Simulation summary

[r2SCAN] B₄PoO₈ [No. 15]: NN B–O separation = 1.42 Å, NN Po–O separation = 2.10 Å
[r2SCAN] Au₈AgCu₂ [No. 65]: small-sphere absorption in water over the 400–700 nm range = 28 μm²/μm³, small-sphere absorption in water over the 700–1350 nm range = 2.2 μm²/μm³